Calculated properties

aluminum antimonide AlSb, vacant antimony site, Δμ at the growth limit of lowest defect ΔHf
functional: r2SCAN+rVV10 with HSE06 band edges
remark: further charges may be stable
formation energy with the Fermi level at midgap: 3.41 eV

triclinic bismuth niobium oxide Bi₃NbO₇ in P1̄, vacant bismuth site, 2i site at (0.27, 0.54, 0.87), under the growth conditions most favorable for the defect
functional: r2SCAN with HSE06 band edges
remark: By its imaginary polar vibration the perfect crystal would distort at 0 K, and these numbers are for the undistorted form
formation energy with the Fermi level at midgap: 0.38 eV